| formula | case | theory | remark | mean nearest-neighbor distance of W [Å] | shortest nearest-neighbor distance of W [Å] | longest nearest-neighbor distance of W [Å] | displacement of W from the lattice site [Å] | magnetic moment per dopant [μB] | mean nearest-neighbor distance of the replaced atom in the undoped host [Å] |
|---|---|---|---|---|---|---|---|---|---|
| substitutionally W-doped Zn2SnO4 (P4122) (12.5% of Sn sites, 1.5×10²¹ cm⁻³) | periodic array of neutral dopants, at the undoped r2SCAN lattice, site symmetry 2 | r2SCAN | not checked against measurements | 2.039 | 1.975 | 2.082 | 0.00 | 1.81 | 2.076 |